[r2SCAN meta-GGA] La2Ge2Se (space group R-3m), at the lattice parameters of La2Ge2Te: DOS near EF (about ±0.2 eV) = 0.380 states/eV per atom
[DFT-LDA] SrMg5 (space group P6/mmm): DOS near EF (about ±0.2 eV) = 0.545 states/eV per atom
[MS2] B1 CdO, (110) plane strained biaxially by -0.75%: DOS near EF (about ±0.2 eV) = 0.190 states/eV per atom, mean Fermi speed = 2.261 10⁵ m/s, elastic strain energy = 0.844 meV/atom, average in-plane stress (σxx + σyy)/2 (tensile > 0) = -1.526 GPa
[HSE06 hybrid DFT] FeTi3 (space group Immm): DOS near EF (about ±0.2 eV) = 0.706 states/eV per atom, mean Fermi speed = 2.748 10⁵ m/s
[WC] AuPtNb2 (space group I4/mmm): DOS near EF (about ±0.2 eV) = 0.711 states/eV per atom, mean Fermi speed = 5.370 10⁵ m/s
[r2SCAN meta-GGA] TiIr (space group Cmmm): DOS near EF (about ±0.2 eV) = 0.648 states/eV per atom, mean Fermi speed = 3.723 10⁵ m/s
[BEEF-vdW] Pt3LaB (space group P4mm): DOS near EF (about ±0.2 eV) = 0.143 states/eV per atom
[HSE06 hybrid DFT] RuScK2O6 (space group Amm2), at the lattice parameters of K2TiRuO6 (remark: doubtful: the cells may be in different spin or electronic states, so their differences needn't come from the stated change): DOS near EF (about ±0.2 eV) = 0.230 states/eV per atom, spin polarisation of the electronic states near the Fermi level = -67.77 %, maximum local spin moment = 0.772 Bohr magnetons
[HSE06 hybrid DFT] AuNiRh4 (space group P4/mmm): DOS near EF (about ±0.2 eV) = 0.961 states/eV per atom
[AM05] Zr2Si (space group I4/mcm): DOS near EF (about ±0.2 eV) = 0.540 states/eV per atom
[r2SCAN meta-GGA] Y3Ru2Au (space group P4/mmm) (remark: doubtful): DOS near EF (about ±0.2 eV) = 0.508 states/eV per atom
[HLE17] Au2InSn (space group Pm): DOS near EF (about ±0.2 eV) = 0.373 states/eV per atom, mean Fermi speed = 9.389 10⁵ m/s
[r2SCAN meta-GGA] AlAgTa (space group I4mm): DOS near EF (about ±0.2 eV) = 0.457 states/eV per atom, mean Fermi speed = 4.406 10⁵ m/s, directionally averaged bare plasma frequency = 4.279 eV, basal-plane Drude plasma energy ħω_p = 4.519 eV, bare c-axis plasma frequency ωp,c = 3.755 eV, (ρλ)_avg over directions = 14.92 10⁻¹⁶ Ω m²
[revTPSS] InAuPd2 (space group P4/mmm): DOS near EF (about ±0.2 eV) = 0.177 states/eV per atom, mean Fermi speed = 6.321 10⁵ m/s
[mBEEF] MoAs (space group Cmcm): DOS near EF (about ±0.2 eV) = 0.843 states/eV per atom, mean Fermi speed = 4.242 10⁵ m/s
[optB86b-vdW] Au7Pd (space group Fm-3m): DOS near EF (about ±0.2 eV) = 0.315 states/eV per atom
[DFT (PBEsol)] SnAgTi (space group F-43m) (remark: not the ground state): DOS near EF (about ±0.2 eV) = 1.361 states/eV per atom, mean Fermi speed = 1.785 10⁵ m/s, spin polarisation of the electronic states near the Fermi level = 58.52 %, Voigt–Reuss–Hill shear modulus = 27.55 GPa, VRH-averaged elastic modulus E = 75.68 GPa, elastic stiffness c11 = 118.8 GPa
[r2SCAN meta-GGA] VS (space group P-6m2): DOS near EF (about ±0.2 eV) = 0.735 states/eV per atom, mean Fermi speed = 3.534 10⁵ m/s, directionally averaged bare plasma frequency = 4.602 eV, basal-plane Drude plasma energy ħω_p = 4.148 eV, bare c-axis plasma frequency ωp,c = 5.397 eV, (ρλ)_avg over directions = 9.354 10⁻¹⁶ Ω m²
[LDA+SOC] Al7Rh (space group P4/mmm): DOS near EF (about ±0.2 eV) = 0.335 states/eV per atom
[MS-B86bl] Al5Rh3 (space group P4mm), at the lattice parameters of Ag3Al5: DOS near EF (about ±0.2 eV) = 0.444 states/eV per atom
[PBEsol+D3] Ag2Mg2Ca (space group I4/mmm), +2% (100) biaxial strain, out-of-plane dimension fixed: DOS near EF (about ±0.2 eV) = 0.497 states/eV per atom
[sX-LDA] CoPtSe4 (space group P2/m): DOS near EF (about ±0.2 eV) = 0.270 states/eV per atom
[PBEsol+D3] AlSe (space group P63/mmc): DOS near EF (about ±0.2 eV) = 0.323 states/eV per atom, mean Fermi speed = 7.455 10⁵ m/s
[MS-B86bl] Sb2GaN2As (space group P3m1), at the lattice parameters of In2GaN2As: DOS near EF (about ±0.2 eV) = 0.374 states/eV per atom